First-principles data

formula	symmetry	system	method	remark	result	measured
(101) ZnCu4La5 surface	#123	14.1 Å thick film	DFT-HSE06	-	average DOS within approximately ±0.2 eV of the Fermi level 0.667 states/eV per atom	-
In8AuLa2	#123	Au-site Pd (Pd(Au)), sublattice concentration 1/4	DFT-r2SCAN	-	average DOS within approximately ±0.4 eV of the Fermi level 0.418 states/eV per atom	-
Cu2O	Cmcm	(100) surface, 7.4 Å film	rVV10	-	electron affinity χ 4.52 eV	Cu2O (cuprite, Pn-3m): electron affinity = 3.1 eV (300 K, approximate value)
SnAu3P7	#11	P-site Sb (Sb(P)) (site 3 of 4), sublattice concentration 1/28	DFT-HSE06	-	computed width of the largest electronic gap close to E_F 0.425 eV; computed energy of the lowest unoccupied state relative to the highest occupied state 0.425 eV	-
Pb4SnS2Se3	Cm	(010) surface, 4.2 Å film	DFT-HSE06	-	electron affinity χ 3.00 eV	-
GaFeCr2N	#123	neutral Cr on the Fe site (Cr(Fe)), 30-atom host supercell	DFT-r2SCAN	doubtful: the cell may not be fully relaxed	average nearest-neighbor outward relaxation at the defect site 0.024 angstrom; maximum host-atom displacement 0.203 angstrom	-
ordered Mg0.25Zn0.75Se	#215	neutral vacant Mg site (Va(Mg)), 32-atom host supercell	DFT-HSE06	-	computed width of the largest electronic gap close to E_F 2.389 eV; computed energy of the lowest unoccupied state relative to the highest occupied state 0.000 eV	-
Sn2CuAu	#164	neutral vacant Au site (Va(Au)) (next to 2 Au and 6 Sn), 36-atom host supercell	DFT-r2SCAN	-	average nearest-neighbor outward relaxation at the defect site -0.118 angstrom; maximum host-atom displacement 0.124 angstrom	-